Simulation summary

| formula | system | method | remark | result |
|---|---|---|---|---|
| the gas-phase reaction MoCpMe(CO)3 → MoCp(CO)3 + Me | - | a collision-limit estimate on CCSD(T)//PBE0-D3(BJ) | not checked against measurements | log10 of the upper limit to the high-pressure-limit rate constant (s⁻¹) at 200 °C -3.0; log10 of the upper limit to the high-pressure-limit rate constant (s⁻¹) at 300 °C 0.7; log10 of the upper limit to the high-pressure-limit rate constant (s⁻¹) at 400 °C 3.4 |
| gas-phase reaction InH2(NHMe) → InH2 + NHMe | - | a collision-limit estimate on ωB97M(2)//PBE0-D3(BJ) | not checked against measurements | log10 of the upper limit to the high-pressure-limit rate constant (s⁻¹) at 200 °C -14.7; log10 of the upper limit to the high-pressure-limit rate constant (s⁻¹) at 300 °C -9.0; log10 of the upper limit to the high-pressure-limit rate constant (s⁻¹) at 400 °C -5.0 |
| gas-phase reaction ZrCl3(StBu) → ZrCl3 + StBu | - | a collision-limit estimate on ωB97M(2)//PBE0-D3(BJ) | not checked against measurements | log10 of the upper limit to the high-pressure-limit rate constant (s⁻¹) at 200 °C -19.9; log10 of the upper limit to the high-pressure-limit rate constant (s⁻¹) at 300 °C -13.1; log10 of the upper limit to the high-pressure-limit rate constant (s⁻¹) at 400 °C -8.3 |
| the gas-phase reaction NbEtF4 → NbF4 + Et | - | a collision-limit estimate on PBE0-D3(BJ) | not checked against measurements | log10 of the upper limit to the high-pressure-limit rate constant (s⁻¹) at 200 °C -3.6; log10 of the upper limit to the high-pressure-limit rate constant (s⁻¹) at 300 °C 0.5; log10 of the upper limit to the high-pressure-limit rate constant (s⁻¹) at 400 °C 3.3 |
| gas-phase reaction BCl2(NEt2) → BCl2 + NEt2 | - | a collision-limit estimate on PBE0-D3(BJ) | not checked against measurements | log10 of the upper limit to the high-pressure-limit rate constant (s⁻¹) at 200 °C -35.3; log10 of the upper limit to the high-pressure-limit rate constant (s⁻¹) at 300 °C -25.6; log10 of the upper limit to the high-pressure-limit rate constant (s⁻¹) at 400 °C -18.9 |
| gas-phase reaction Si(NMe2)3(Me-amd) → Si(NMe2)2(Me-amd) + NMe2 | Me-amd: N,N'-dimethylacetamidinato | a collision-limit estimate on CCSD(T)//PBE0-D3(BJ) | not checked against measurements | log10 of the upper limit to the high-pressure-limit rate constant (s⁻¹) at 200 °C -19.4; log10 of the upper limit to the high-pressure-limit rate constant (s⁻¹) at 300 °C -12.5; log10 of the upper limit to the high-pressure-limit rate constant (s⁻¹) at 400 °C -7.6 |
| gas-phase reaction [Al(OH)3]2 → 2 Al(OH)3 | - | a collision-limit estimate on r2SCAN-D4//PBE0-D3(BJ) | not checked against measurements | log10 of the upper limit to the high-pressure-limit rate constant (s⁻¹) at 200 °C -8.9; log10 of the upper limit to the high-pressure-limit rate constant (s⁻¹) at 300 °C -4.2; log10 of the upper limit to the high-pressure-limit rate constant (s⁻¹) at 400 °C -0.9 |
| gas-phase reaction ZnMe(NEtMe) → Zn(NEtMe) + Me | - | a collision-limit estimate on r2SCAN-D4//PBE0-D3(BJ) | not checked against measurements | log10 of the upper limit to the high-pressure-limit rate constant (s⁻¹) at 200 °C -14.4; log10 of the upper limit to the high-pressure-limit rate constant (s⁻¹) at 300 °C -8.7; log10 of the upper limit to the high-pressure-limit rate constant (s⁻¹) at 400 °C -4.7 |
| gas-phase reaction MoO2Cl2(SMe2) → MoO2Cl2 + Me2S | - | a collision-limit estimate on ωB97M-V//PBE0-D3(BJ) | not checked against measurements; at the collision or kT/h limit | log10 of the upper limit to the high-pressure-limit rate constant (s⁻¹) at 300 °C 13.1 |
| gas-phase reaction ZnHBr → ZnH + Br | - | a collision-limit estimate on CCSD(T)//PBE0-D3(BJ) | not checked against measurements | log10 of the upper limit to the high-pressure-limit rate constant (s⁻¹) at 200 °C -28.6; log10 of the upper limit to the high-pressure-limit rate constant (s⁻¹) at 300 °C -20.8; log10 of the upper limit to the high-pressure-limit rate constant (s⁻¹) at 400 °C -15.4 |
| the gas-phase reaction Y(OH)3 → Y(OH)2 + OH | - | a collision-limit estimate on ωB97M(2)//PBE0-D3(BJ) | not checked against measurements | log10 of the upper limit to the high-pressure-limit rate constant (s⁻¹) at 200 °C -38.5; log10 of the upper limit to the high-pressure-limit rate constant (s⁻¹) at 300 °C -28.7; log10 of the upper limit to the high-pressure-limit rate constant (s⁻¹) at 400 °C -21.9 |
| gas-phase reaction SiCl3(NiPr2) → SiCl3 + NiPr2 | - | a collision-limit estimate on ωB97M-V//PBE0-D3(BJ) | not checked against measurements | log10 of the upper limit to the high-pressure-limit rate constant (s⁻¹) at 200 °C -24.4; log10 of the upper limit to the high-pressure-limit rate constant (s⁻¹) at 300 °C -16.6; log10 of the upper limit to the high-pressure-limit rate constant (s⁻¹) at 400 °C -11.1 |